DFT results

Li2BaSrSb2 [P63/mmc] was studied in HSE06, where its theoretical band gap equals 1.17 eV.

Within r2SCAN, lanthanum tantalum oxynitride (LaTaON2) [Pmc21] is found to have a ΔH_f of -2.24 eV per atom.

ScTiCo6 [Fm-3m] was studied in r2SCAN, where its maximum magnetic moment on an individual atom equals 1.45 Bohr magnetons, its magnetization equals 0.79 T and its abs(P(E_F)) equals 85 %.

YInTeSe [R3m] was studied in r2SCAN+rVV10, averaged at 300 K, where its avg. m_h* equals 0.20 m0.

Na3AuSe2 [R-3c] was studied in r2SCAN, of the electrons alone, at long wavelengths, where its optical birefringence equals 0.494 and its index of refraction equals 2.115.

AgBiSeCl2 [Cmcm] was studied in PBEsol, harmonic, where its lowest Γ-point optical phonon frequency (PBEsol, negative if imaginary) equals -15 1/cm, its GGA-PBEsol frequency of the top Gamma-point phonon excluding the LO shift equals 254 1/cm, its lowest cell-doubling zone-boundary phonon frequency from PBEsol (imaginary frequencies given as negative) equals -18 1/cm, its PBEsol frequency of the most unstable phonon mode (negative, or 0 if no mode is unstable) equals -18 1/cm and its upper edge of the PBEsol phonon spectrum equals 254 1/cm.

Within PBEsol, BaPtGe3 [I4mm] is found to have a minimum eigenvalue of the electron-phonon resistivity tensor ρ_e-ph at 300 K of 16.90 μΩ·cm, an electrical resistivity anisotropy ratio (max/min) of 1.50, a Ziman resistivity ρ_e-ph at T = 77 K of 3.24 μΩ·cm, a relative temperature coefficient of the electron-phonon resistivity, d(ln ρ)/dT, at 300 K of 0.36 % per K, an electron momentum relaxation time at 300 K (Drude model) of 12.3 fs and an unscreened plasma energy ħω_p calculated with the PBEsol functional of 4.58 eV.

Within r2SCAN, hexagonal FeNiGe is found to have a ΔH_f of -0.13 eV per atom.

Within r2SCAN, Sn3SeS2 [Ama2] (remark: without LO-TO splitting) is found to have a maximum zone-center phonon frequency (no LO-TO splitting) of 250 1/cm.

Within r2SCAN+rVV10, Li4Ba3Bi4 [Immm] is found to have a mass density of 6.39 g/cc, a formation energy ΔE_cp relative to the most competing phases of -8 meV per atom, a crystal binding energy relative to isolated atoms of 3.08 eV per atom and an electronic DOS g(E_F) of 0.14 per eV per atom.

Within HSE06, RbSbClF3 [I-42m] is found to have a theoretical E_g^dir of 4.75 eV.

potassium metagallate (KGaO2) [Pna21] (temperature: 300) was studied in r2SCAN, where its κ_L along the highest-κ direction at 300 K (r2SCAN, BTE) equals 2.37 W/(m·K), its directionally averaged lattice thermal conductivity κ_l at 300 K for a monoisotopic composition (Peierls–Boltzmann equation, r2SCAN) equals 1.88 W/(m·K), its r2SCAN BTE 4ph share of heat-carrying phonon scattering at T = 300 K equals 21 % and its phonon mean-free-path at a normalised accumulated thermal conductivity of 0.5 at 300 K (Peierls–Boltzmann equation, r²SCAN) equals 10.9 nm.

MgNi2Ge2 [I4/mmm] was studied in PBE, where its net spin moment equals 0.00 μ_B/atom.

Hf5Si3C [P63/mcm] was studied in r2SCAN+rVV10, where its mean atomic volume equals 16.4 Å3/atom.

Within r2SCAN+rVV10, from the Fermi surface, MoPb12S2 [R3m] is found to have an average Drude plasma frequency of 6.59 eV.

Y2C2BrF [C2/m] was studied in r2SCAN+rVV10, where its average in-plane plasma frequency equals 4.93 eV.

Li2Rh3B2 [Pbam] was studied in r2SCAN+rVV10, from the Fermi surface, where its average Drude plasma frequency equals 3.88 eV.

Within r2SCAN, yttrium oxytelluride (Y2O2Te) [I4/mmm] is found to have a high-frequency dielectric constant ε_∞ (r2SCAN) of 6.31.

Within r2SCAN, ZrSiO [P4/nmm] is found to have a mean atomic volume of 13.2 Å3/atom.

Rb2GeBr2Cl2 [I4/mmm] was studied in r2SCAN, where its ion-clamped dielectric constant equals 4.78.

RhReAs2Te2 [P21] was studied in r2SCAN+rVV10, where its mean atomic volume equals 20.2 Å3/atom.

Within r2SCAN, RaAcPt2 [P21/m] is found to have a mean atomic volume of 29.8 Å3/atom.

Within HSE06+D3, AsSBr [Ama2] is found to have a mean atomic volume of 28.9 Å3/atom.

CsRbWO4 [P-3m1] was studied in r2SCAN, where its mean atomic volume equals 23.4 Å3/atom.